Calculated properties

According to PBEsol + Landauer transport, Cl substituting for Cu at the Σ5 (310)[001] symmetric tilt grain boundary in θ-CuAl2 (1.1 solute atoms/nm²) (remark: the same calculation in r2SCAN missed its lab check on pure metals' clean boundaries; may include another fault beside the boundary; may not be converged) has a specific resistance added to the clean boundary's of 0.25 fΩ m², a specific resistance of 0.697 fΩ m², a mean electron reflection probability of 40.0 % and a Landauer conductance per area of 0.5738 ×10¹⁵ S/m². At the LAK on r2SCAN geometries level, a Ga atom (bonded to 4 O; 3.25 Å from the defect) at an O vacancy (charge +2; the missing O was bonded to 2 Ga and 1 Zn; nearest metals Zn at 2.2 Å, Ga at 2.7 Å, Ga at 3.3 Å, Ga at 3.5 Å and Zn at 3.5 Å) in amorphous Ga-Zn oxide (Ga:Zn = 2:1) (remark: such values missed their lab check; a learned potential made the glass) shows a quadrupole coupling C_Q of ⁷¹Ga of 18.0 MHz. At the rev-vdW-DF2 level, the band of the Ga-O stretch of OH bonded to Ga (one mode per cell) at the reacting site before the step O-H* + SiH3(NiPr2) → O-SiH3* + HNiPr2 on amorphous InGaZnO₄ with 6.9 OH/nm² (cell area 1.2 nm²) (remark: such values missed their lab check in r2SCAN+rVV10; one small patch, and a learned potential made the glass) shows a harmonic wavenumber of 641 cm-1. At the RPBE//r2SCAN+rVV10 level, the reaction Al* + 3 F* + CH3CN(g) → Al vacancy + AlF3(CH3CN)(g) at a top Al atom (originally bonded to 3 F and 3 O) on fluorinated α-Al₂O₃(0001) with 10.2 F/nm² (1.37 nm² cell of a rebuilt version of the surface) (remark: not checked against measurements; the surface has many rebuilt forms, and lower ones may exist) shows an overall reaction energy per atom removed of 1.64 eV. According to HSE06 hybrid DFT, Sc on Hf's site next to Sr on Hf's site in HfZrO4 (Pc) (polar orthorhombic phase, Hf and Zr in alternate (001) planes, charge 0, spin 1/2, about C1 symmetry, nucleus: Sc with 7 O at 2.02 to 2.27 Å, part of the defect, 3.75 Å from the atom with the most spin) (remark: transition-metal guests' couplings missed their lab check; a lower, rearranged state exists) has a principal ⁴⁵Sc hyperfine value (smallest in size) of -0.25 MHz, a principal ⁴⁵Sc hyperfine value (middle in size) of -0.31 MHz, a principal ⁴⁵Sc hyperfine value (largest in size) of 0.51 MHz and a core-polarization part of the isotropic ⁴⁵Sc hyperfine coupling of 0.00 MHz. At the r2SCAN with HSE06 band edges level, a Fe(C) center in silicon carbodiimide nitride (Si₂CN₄) (Aea2, No. 41) (Δμ_Fe = -0.31 eV, Δμ_C = 0 eV, relative to the elemental phases) (remark: the host itself is unstable; the chemical potentials are unsure; not converged with the cell's size; not checked against measurements) shows a formation energy with Fermi level at valence band top (charge +1) of 2.98 eV, a formation energy with Fermi level at valence band top (charge 0) of 4.29 eV, a formation energy with Fermi level at valence band top (charge -1) of 7.53 eV, a formation energy with Fermi level at valence band top (charge -2) of 11.76 eV and a formation energy with Fermi level in mid gap of 4.29 eV. According to binary-encounter-Bethe (BEB) theory on G0W0 levels//ωB97X-D3(BJ), gaseous GeMe2(CF3) (name: dimethyl(trifluoromethyl)germanium) (remark: this method missed its lab check) has a peak total electron-impact ionization cross section of 14.4 Å². At the HSE06 hybrid DFT level, a Ga atom (bonded to 5 O at 1.90 to 2.04 Å; 2.2 Å from the defect's centre; 2.3 Å into the β-Ga2O3 from the interface) at an O vacancy (charge +2; 0.8 Å into the β-Ga2O3 from the interface) in a stack of amorphous Al₂O₃ film on a β-Ga₂O₃(2̄01) substrate (remark: one small model of the interface; the glass has partly ordered; includes a wider rearrangement of the stack) shows an intrinsic-atomic-orbital (IAO) charge of Ga (ground state) of 1.14 e. At the rev-vdW-DF2 level, the band of the O-H stretch of OH bonded to Sn (one mode per cell) at the reacting site after the step Sn-O-H* + HfCl4 → Sn-O-HfCl3* + HCl (earlier: SnCl4 binds at O-H and loses Cl as HCl, then H2O replaces the grafted group's Cl with OH, releasing HCl (three times)) on α-cristobalite SiO2(101) with 4.9 single silanols per nm² (1.6 nm² cell) (remark: not checked against measurements; the product may have lower forms) shows an infrared intensity (per cell, field normal to the surface) of 4.2 km/mol. At the r2SCAN meta-GGA level, Zr on Y's site in cubic Y2O3 (Ia-3) (charge -1, on the Y site with 6 O at 2.25 to 2.33 Å) shows a Bader charge of O (mean over 3 atoms 2.1 Å from the defect's centre) of -1.44 e, a Bader charge of O (one atom 2.2 Å from the defect's centre) of -1.46 e, a Bader charge of O (one atom 2.3 Å from the defect's centre) of -1.46 e, a Bader charge of O (one atom 2.7 Å from the defect's centre) of -1.45 e, a Bader charge of Y (one atom 3.5 Å from the defect's centre, the lower in value of 2 sorts there) of 2.09 e and a Bader charge of Y (mean over 4 atoms 3.5 Å from the defect's centre, the higher in value of 2 sorts there) of 2.19 e. At the transition-state theory on RPBE with r2SCAN+rVV10's prefactor level, an isolated W adatom at the B-type step (triangular microfacet) on Re(0001) (remark: the same calculation in r2SCAN+rVV10 missed its lab check on barriers) shows a rate per path of hopping along the step's foot (25 °C) of 120000 s⁻¹, a rate per path of hopping along the step's foot (100 °C) of 3.4e+06 s⁻¹, a rate per path of hopping along the step's foot (250 °C) of 1.5e+08 s⁻¹ and a rate per path of hopping along the step's foot (400 °C) of 1.2e+09 s⁻¹. At the r2SCAN+rVV10 level, the ligand transfer Cl* + Hacac → acac* + HCl, which hands acac to a top Pd atom (originally bonded to 4 Cl) on (110) facet of α-PdCl₂ (1.55 nm² surface cell) shows a zero-point correction to the adsorption energy before reaction of 0 eV. At the RPBE//r2SCAN+rVV10 level, the reaction In* + 3 F* + 3 Hacnac(g) → In vacancy + In(acnac)3(g) + 3 HF(g) (acnac = 4-iminopent-2-en-2-olate) at a top In atom (originally bonded to 6 F) on InF₃ (011̄2) surface (1.17 nm² surface cell) (remark: r2SCAN+rVV10 missed its lab check on which materials etch) shows an overall reaction energy per atom removed of 3.19 eV. At the harmonic transition-state theory on optB88-vdW//rev-vdW-DF2 level, Ir(hfac)(CO)₂* → Ir(hfac)(CO)* + CO* on Ir(211) with 2.2 Si atoms nm⁻² preadsorbed (1.82 nm² cell, hfac: hexafluoroacetylacetonate) (remark: the same calculation in rev-vdW-DF2 missed its lab check on clean surfaces' barriers; may be too fast, as any rise to the separated fragments isn't counted) shows a log10 of the forward rate constant in s⁻¹ (200 °C) of 12.7, a log10 of the forward rate constant in s⁻¹ (300 °C) of 12.8, a log10 of the forward rate constant in s⁻¹ (400 °C) of 12.9 and a log10 of the reaction probability per collision from the gas (300 °C) of 0.0. According to rev-vdW-DF2 with HSE06 band edges, a Te(P) center in AlGa₃P₄ (P4̄3m, No. 215) (ordered alloy, elemental reference states for all atomic chemical potentials) (remark: not checked against measurements) has a formation energy with Fermi level in mid gap of 0.98 eV and a most stable charge with Fermi level in mid gap of 1 e. According to PBEsol on HSE06 geometries, In on Ga's site next to Mn on Ga's site in wurtzite GaN (P63mc) (charge +2, spin 1, about C1 symmetry, nucleus: Mn with 4 N at 1.78 to 1.82 Å, part of the defect and with the most spin) (remark: transition-metal guests' couplings missed their lab check; the orbital term is left out, and may be large) has an isotropic ⁵⁵Mn hyperfine coupling a of -83.6 MHz and an axial ⁵⁵Mn hyperfine coupling b (A∥ = a + 2b) of 2.33 MHz. According to rev-vdW-DF2, the reaction ZrF* → Zr* + F* on Al-terminated D023-ZrAl3(110) (remark: this method missed its lab check) has an activation barrier from the adsorbed reactant of 1.42 eV. According to HSE06 ΔSCF on r2SCAN+rVV10 geometries, an N atom (bonded to 2 C and Ta; one of 4 alike) of intact adsorbed Ta(NMe2)5 on 2×1-reconstructed Si(100) slab with both atoms of every dimer singly F-terminated (surface coverage 0.85 nm⁻²) (remark: its lab check passed, but had no case like this; at best metastable, as a reacted form is lower) has a core-level N 1s binding energy (from the vacuum level of the adsorbate-free surface, calibrated to one measured line) of 403.82 eV. According to LDA on r2SCAN+rVV10 geometries, a ferroelectric Pca2_1 Hf₀.₅Zr₀.₅O₂(001) film sandwiched between O-terminated RuO₂(100) electrodes under short-circuit conditions (8 cation planes thick, ordered alloy, rutile RuO2 strained to fit the film, abrupt single-domain model, polarization counted from cubic fluorite, with 1/2 O removed and 1/2 F added for each outermost cation at its top interface, polarized toward the top interface) (remark: not checked against measurements; an electrode reconstructed; an energy is sensitive to spin; the reference film became distorted at an interface; includes any change in the interface's reconstruction) has an energy change from the stoichiometric interface (relative to O2 and F2 at 0 K, uncorrected) of -0.99 eV per O replaced. At the HSE06 on r2SCAN geometries level, an O atom (bonded to 1 In and 3 Zn at 1.96 to 2.23 Å) (the lower in coupling of 2 such) in a-In-Zn-O (cation ratio In:Zn = 1:2) (defect-free, melt-quenched sample 4) (remark: such values missed their lab check; a learned potential made the glass; the sign means little, as η is near 1) shows a quadrupole coupling C_Q of ¹⁷O of 2.33 MHz. At the optB88-vdW//rev-vdW-DF2 level, CH₂CHCHO* → CH₂CHCO* + H* on Ni(111) (remark: not checked against measurements) shows a reaction energy (each species adsorbed separately) of 0.08 eV. At the r2SCAN meta-GGA level, an O atom (bonded to 4 Zn; 3.23 Å from the defect) at an O vacancy holding one H (charge -1; as H on metal; the missing O was bonded to 1 In and 3 Zn; nearest metals Zn at 1.9 Å, Zn at 2.0 Å, Zn at 2.1 Å, In at 2.6 Å and Zn at 3.1 Å) in a-In-Zn-O (cation ratio In:Zn = 1:5) (remark: such values missed their lab check; a learned potential made the glass; metals trap two of the electrons, and in HSE06 such forms are almost never as stable as charge +1) shows a quadrupole coupling C_Q of ¹⁷O of 3.03 MHz and a field-gradient asymmetry η of 0.34. According to G0W0@ωB97X-D3(BJ)//ωB97X-D3(BJ), gaseous LaEtCl2 (name: dichloro(ethyl)lanthanum) (remark: not checked against measurements) has a binding energy of occupied level 1 (counted from the highest, with levels of like energy grouped) of 8.7 eV, a binding energy of occupied level 2 (counted from the highest, with levels of like energy grouped) of 11.0 eV, a binding energy of occupied level 3 (counted from the highest, with levels of like energy grouped) of 11.3 eV, a binding energy of occupied level 4 (counted from the highest, with levels of like energy grouped) of 11.8 eV, a binding energy of occupied level 5 (counted from the highest, with levels of like energy grouped) of 13.0 eV and a binding energy of occupied level 6 (counted from the highest, with levels of like energy grouped) of 13.7 eV. According to r2SCAN meta-GGA, an O atom (bonded to 4 Zn; 3.19 Å from the defect) at an O vacancy holding one H (charge -1; as H on metal; the missing O was bonded to 2 In and 2 Zn; nearest metals Zn at 2.0 Å, In at 2.0 Å, Zn at 2.2 Å, In at 2.4 Å and Zn at 3.1 Å) in amorphous In-Ga-Zn-O (In:Ga:Zn = 5:1:6) (remark: not checked against measurements; a learned potential made the glass; it may ionize in a larger cell; metals trap two of the electrons, and in HSE06 such forms are almost never as stable as charge +1; without the cell's charged background, about 0.2 eV higher per unit of positive charge; with the core hole its sign may differ) has an initial-state O 1s binding-energy shift (relative to its element's mean in the defect-free film) of -0.16 eV and an initial-state O 1s binding-energy shift (relative to the same atom without the defect) of -0.11 eV. According to rev-vdW-DF2//r2SCAN+rVV10, Pt(MeCp)Me3 adsorbed on bare Cu2O(111) (associative (non-dissociative) adsorption at 0.81 nm⁻²) (remark: not checked against measurements; partly dissociated, with a bond stretched by over 18%) has an adsorption energy (negative if bound) of -1.20 eV. At the r2SCAN+rVV10//rev-vdW-DF2 level, the decomposition of surface-bound RhF₆ to surface-bound RhF₅ and F on Rh(111) with 11.9 coadsorbed Al atoms per nm² (surface cell area 1.01 nm²) (remark: the same calculation in rev-vdW-DF2 missed its lab check on clean surfaces' barriers; it may split as it lands; the search may have missed a lower arrangement of the layer; the slab's lower magnetic state isn't used; further bonds break past the saddle) shows an activation barrier from the adsorbed reactant of 0.08 eV. According to RPBE, diffusion of the Si self-interstitial along the coincidence interface of B20 CoSi(001) with TiN(001) (4:9 surface unit cells, twist angle 0°, in-plane strain in TiN of -2.4% and -2.4%) (remark: the same calculation in r2SCAN missed its lab check; an idealized interface; not relaxed in its magnetic state; the defect's lowest form includes an antisite, and might come apart; the interface was relaxed in a higher electronic state) has a segregation energy from the same defect in bulk CoSi (negative if bound) of -4.23 eV. According to r2SCAN+rVV10//rev-vdW-DF2, the dissociation step Si₃H₈(a) → SiH₃SiH₂(a) + SiH₃(a) on the Si-terminated NbSi₂(101̄2) slab with extra Si preadsorbed at an areal density of 13.7 nm⁻² (surface cell area 1.53 nm²) (remark: the same calculation in rev-vdW-DF2 missed its lab check on clean surfaces' barriers; the layer has a lower arrangement that the search missed) has an activation barrier from the adsorbed reactant of 0.83 eV, a reverse activation barrier from the separately adsorbed products of 2.09 eV and an energy of the transition state relative to the gas-phase reactant of 0.28 eV. At the r2SCAN-D4/SMD//B3LYP-D4 level, cleavage of the Si-N bond of SiF₂-NH in ring SiF₂NH(SiH₂NH)₃, a cluster model of silicon nitride, by HF plus H₃O⁺ in water (extra explicit H2O: 3, etchant: 1 mol/L, preassociated, mechanism: associative) (remark: this method missed its lab check; another path, with a much lower barrier, may be taken instead; ωB97M-V's Si-N barriers are far below those from measured etch rates) shows a Gibbs energy barrier at 25 °C (largest rise from the reactants or any minimum reached first) of 32.2 kJ/mol and a log10 of the Eyring rate per bond in s⁻¹ (25 °C, 1 mol/L of preassociated etchant) of 7.2. At the HSE06//r2SCAN+rVV10 level, the reaction Cl(g) → Cl(surface) on reconstructed, initially clean β-Si₃N₄(0001) surface with 4.0 adsorbed Cl atoms per nm² (1.50 nm² surface cell) (remark: not checked against measurements; a rebuilt layer, which a real surface needn't reach; its edge-sharing tetrahedra may be unusually reactive) shows a mean reaction energy (from zero up to this coverage) of -3.55 eV. At the HSE06 ΔSCF on r2SCAN geometries level, an O atom (neighbours Zn at 1.80 Å (which has 3 O), Ga at 1.91 Å (4 O), Zn at 2.08 Å (4 O); 2.21 Å from the defect) at an O vacancy (charge +2; the missing O was bonded to 1 Ga and 3 Zn; nearest metals Ga at 2.0 Å, Zn at 2.1 Å, Zn at 2.6 Å, Zn at 2.7 Å and Ga at 3.2 Å) in amorphous Ga-Zn oxide (Ga:Zn = 1:5) (remark: not checked against measurements; a learned potential made the glass; without the cell's charged background, about 0.2 eV higher per unit of positive charge) shows a core-level O 1s binding-energy shift (relative to its element's mean in the defect-free film) of 0.96 eV. According to r2SCAN on HSE06 geometries, a Mn(Ga) center in gallium monoarsenide (GaAs) (charge -1, spin 5/2, about Td symmetry, nucleus: As with 3 Ga at 2.42 Å and 1 Mn at 2.51 Å, 2.51 Å from the atom with the most spin, mean of 4 alike) (remark: the isotropic part lacks core polarization; in a test radical the isotropic part was over 25% off the all-electron value) has an isotropic ⁷⁵As hyperfine coupling a of 7.54 MHz and an axial ⁷⁵As hyperfine coupling b (A∥ = a + 2b) of -0.61 MHz.